DFT results

r2SCAN+rVV10 gives CeKLi2Sb2 [#164] a computed min. direct gap of 0.81 eV and a computed Eg^SOC of 0.76 eV.